CH3CH2I* → C2H5* + I* on Ru(0001) at a precoverage of 1.3 COD per nm², 1.59 nm² cell, cod: 1,5-cyclooctadiene by harmonic transition-state theory on rev-vdW-DF2 (remark: this method missed its lab check on clean surfaces' barriers; any barrier to entering the layer is left out; further bonds break past the saddle) -> log10(reaction probability per collision from the gas) at 300 °C, site blocking by the layer ignored 0.0
reaction HCOOH* → HCO* + OH* on Mo(110) precovered with 1.1 PhMe per nm², supercell area of 1.75 nm² by harmonic transition-state theory on RPBE//rev-vdW-DF2 (remark: any barrier to entering the layer is left out) -> log10(reaction probability per collision from the gas) at 300 °C, site blocking by the layer ignored -1.9
the reaction Ir(EtCp)(chd)* → Ir(EtCp)* + chd* on Ir(211) precovered with 7.7 NH per nm², 1.82 nm² cell, chd: 1,3-cyclohexadiene by harmonic transition-state theory on rev-vdW-DF2 (remark: this method missed its lab check on clean surfaces' barriers; the barrier may be too high, as the path starts above the reactants' lowest state; may be too fast, as any rise to the separated fragments isn't counted) -> log10(reaction probability per collision from the gas) at 300 °C, site blocking by the layer ignored -0.5
the reaction Al(N(CH3)2)3* → Al(N(CH3)2)2* + N(CH3)2* on Al-terminated RuAl(100) precovered with 11.2 F per nm², 1.61 nm² cell by harmonic transition-state theory on r2SCAN+rVV10//rev-vdW-DF2 (remark: the same calculation in rev-vdW-DF2 missed its lab check on clean surfaces' barriers; the barrier may be too high, as the path starts above the reactants' lowest state; the layer rearranges into a higher form than its reference, and a lower one may exist; the search may have missed a lower arrangement of the layer; any barrier to entering the layer is left out; may be too fast, as any rise to the separated fragments isn't counted) -> log10(reaction probability per collision from the gas) at 300 °C, site blocking by the layer ignored 0.0
the reaction Ni(PF3)4* → Ni(PF3)3* + PF3* on Al/Ni-terminated NiAl(110) precovered with 7.3 CH3 per nm², 1.64 nm² cell by harmonic transition-state theory on RPBE//rev-vdW-DF2 (remark: may be too fast, as any rise to the separated fragments isn't counted) -> log10(reaction probability per collision from the gas) at 300 °C, site blocking by the layer ignored -18.3
the reaction TaCl5* → TaCl4* + Cl* on Al-terminated Al3Ta(110) precovered with 7.2 Cl per nm², 1.4 nm² cell by harmonic transition-state theory on RPBE//rev-vdW-DF2 (remark: the barrier may be far too high, as the path may not begin at the reactant's lowest pose; the surface itself rearranges; counts from the reactant's rearranged layer; may include a further rebuilding of the surface; DFT didn't follow the whole path; may be too fast, as any rise to the separated fragments isn't counted) -> log10(reaction probability per collision from the gas) at 300 °C, site blocking by the layer ignored -27.8
the reaction TiCl4* → TiCl3* + Cl* on Si-terminated C54-TiSi2(111) precovered with 17.6 H per nm², 1.36 nm² cell by harmonic transition-state theory on RPBE//rev-vdW-DF2 (remark: the layer has a lower arrangement that the search missed; the barrier may be too high, as the path starts above the reactants' lowest state; the surface itself rearranges; the search may have missed a lower arrangement of the layer; may include a further rebuilding of the surface; may be too fast, as any rise to the separated fragments isn't counted) -> log10(reaction probability per collision from the gas) at 300 °C, site blocking by the layer ignored -16.0
the reaction HCOOH* → COOH* + H* on Rh(211) precovered with 1.7 (MeCp) per nm², 1.78 nm² cell by harmonic transition-state theory on optB88-vdW//rev-vdW-DF2 (remark: the same calculation in rev-vdW-DF2 missed its lab check on clean surfaces' barriers; the layer has a lower arrangement that the search missed; any barrier to entering the layer is left out; no saddle, as the path falls straight to the products) -> log10(reaction probability per collision from the gas) at 300 °C, site blocking by the layer ignored 0.0